Calculated properties

## a-HfO₂/a-Al₂O₃ stack, O atom (bonded to 3 Al at 1.73 to 1.89 Å; 1.8 Å from the defect's centre; 3.1 Å into the amorphous Al2O3 from the interface) at an O vacancy (charge +2; 1.9 Å into the amorphous Al2O3 from the interface) in a stack
HSE06 ΔSCF results
remark: atoms' shifts narrowly missed their lab check; one small model of the interface; includes a wider rearrangement of the stack
ΔEB(O 1s) relative to the same atom in the defect-free system: 0.97 eV

## bare RuAl(110), O atom (in C10H9Co2O4; bonded to C, and to Ru of the surface) of reacted dicobalt hexacarbonyl tert-butylacetylene (split into C10H9Co2O4 (on Al and Ru), 2 × CO (on Ru) and H (on Ru)), coverage 1.00 per nm²
RPBE ΔSCF on r2SCAN+rVV10 geometries results
remark: not checked against measurements; other products may be lower
core-level O 1s binding-energy shift (relative to O bonded to C in gaseous CCTBA, after adding the adsorbate-free surface's work function): -3.87 eV

## amorphous 3:1:2 indium-gallium-zinc oxide, O atom (neighbours Zn at 1.96 Å (which has 5 O), In at 2.05 Å (5 O), In at 2.07 Å (5 O)), defect-free, melt-quenched sample 4
HSE06 ΔSCF on r2SCAN geometries results
remark: not checked against measurements; a learned potential made the glass
ΔBE(O 1s) relative to the O mean in the defect-free film: -0.82 eV

## amorphous Al₂O₃ with 7.2 OH groups/nm², O atom (bonded to O and Al of the surface) of reacted atomic O (turned into HO2 (with OH from the slab, on Al)), coverage = 0.90/nm2
PBEsol ΔSCF on r2SCAN+rVV10 geometries results
remark: not checked against measurements; one small patch, and a learned potential made the glass; the surface is metastable, as it has a lower form; other products may be lower; less sure, as electrons probably drifted into a level that the hole pulls down
XPS chemical shift of O 1s vs. O bonded to 2 H in H₂O(g): -2.50 eV